DFT results

| formula | symmetry | method | surface energy per unit area [J m⁻²] |
|---|---|---|---|
| ZnHfN$_{2}$(11-20) surface | P3m1 | r2SCAN | 1.7 |
| K$_{4}$Nb$_{4}$B$_{7}$AsO$_{24}$(100) surface | P1 | r2SCAN | 0.3 |